{"formula": "wurtzite aluminum nitride", "case": "H-Y pair (Hᵢ–Y_Al), charge 0, spin 1/2, about Cs symmetry, nucleus: Y with 1 H at 2.15 Å and 5 N at 2.16 to 2.90 Å, part of the defect, 2.15 Å from the atom with the most spin", "xc": "DD-PBE0 on HSE06 geometries", "remark": "this charge is never the stable one", "atomic spin population (Voronoi partitioning) [electrons]": 0.019}
{"formula": "monoclinic HfO2", "sg": "P21/c", "case": "W on Hf's site next to Zr on Hf's site, charge 0, spin 1, about C1 symmetry, nucleus: Zr with 7 O at 2.04 to 2.27 Å, part of the defect, 3.91 Å from the atom with the most spin", "xc": "DD-PBE0 on HSE06 geometries", "atomic spin population (Voronoi partitioning) [electrons]": 0.014}
{"formula": "4H-silicon carbide", "sg": "P6₃mc", "case": "vanadium on the Si site adjacent to F on the C site, 4H polytype, charge +2, spin 1, on the hexagonal site of C and the quasi-cubic site of Si, about C1 symmetry, nucleus: C with 3 Si at 1.85 to 1.86 Å and 1 V at 2.00 Å, 2.0 Å from the atom with the most spin", "xc": "r2SCAN on HSE06 geometries", "atomic spin population (Voronoi partitioning) [electrons]": -0.010}
{"formula": "HZO", "sg": "Pc", "case": "Ti-F pair (TiHf–FO), polar orthorhombic phase, Hf and Zr in alternate (001) planes, charge -1, spin 1, on the O site with 2 Hf and 1 Zr at a mean 2.11 Å, about C1 symmetry, nucleus: Zr with 7 O at 2.05 to 2.26 Å, 3.89 Å from the atom with the most spin", "xc": "DD-PBE0 on HSE06 geometries", "atomic spin population (Voronoi partitioning) [electrons]": 0.006}
{"formula": "β-silicon nitride", "case": "Os on the Si site (OsSi), charge +2, spin 1, about Cs symmetry, nucleus: Si with 4 N at 1.71 to 1.80 Å, 3.26 Å from the atom with the most spin, mean of 2 alike", "xc": "r2SCAN on HSE06 geometries", "remark": "the ground state is unsure", "atomic spin population (Voronoi partitioning) [electrons]": 0.011}
{"formula": "diamond cubic Si", "sg": "Fd-3m", "case": "Pt on Si's site next to Sn on Si's site, charge +1, spin 1/2, about Cs symmetry, nucleus: Si with 3 Si at 2.34 to 2.36 Å and 1 Pt at 2.35 Å, with the most spin", "xc": "r2SCAN on HSE06 geometries", "atomic spin population (Voronoi partitioning) [electrons]": 0.199}
{"formula": "zinc-blende gallium phosphide", "sg": "F-43m", "case": "vacancy-N pair (VP–NP), charge 0, spin 1/2, about C1 symmetry, nucleus: P with 4 Ga at 2.34 to 2.44 Å, 2.44 Å from the atom with the most spin", "xc": "PBEsol on HSE06 geometries", "remark": "this charge is never the stable one", "atomic spin population (Voronoi partitioning) [electrons]": 0.065}
{"formula": "germanium-I", "case": "vacancy-C pair (VGe–CGe), at the measured lattice, charge -3, spin 1/2, about Cs symmetry, nucleus: Ge with 4 Ge at 2.45 to 2.46 Å, 5.81 Å from the atom with the most spin", "xc": "r2SCAN on HSE06 geometries", "atomic spin population (Voronoi partitioning) [electrons]": 0.012}